Calculated properties

1. H_i point defect near the interface of a-SiO₂ on a-InGaZnO₄, depth of 0.9 Å in amorphous InGaZnO₄ from interface 1, 1 O neighbor(s) in charge state +1, 2 Ga neighbor(s) in charge state -1: HSE06 (remark: one site in one model; this method missed its lab check) isotropic hyperfine coupling constant A_iso of the 1H nucleus with the most spin density, charge state 0 1188.7 MHz